TASK predicts that Ti on Si's site with added H near the interface of nitrided SiO2 on the polar faces of 4H-SiC (nitrided SiO₂/4H-SiC interface 1 (Si face, (0001)), 3.1 Å into the 4H-SiC) (remark: one site in one model; shallow levels aren't counted; its depth differs with its charge) has a q(EF = E_VBM), 4H-SiC of 1 e and a stable defect charge in the n-type limit (EF = E_CBM) of 4H-SiC of -1 e.